Computed values

Experiment gives Mg2Sn (Fm-3m) a C44 of 36.6 GPa. At the r²SCAN0 level, cubic magnesium stannide shows a C33 of 94.2 GPa, a C44 of 41.5 GPa and a C66 of 41.5 GPa.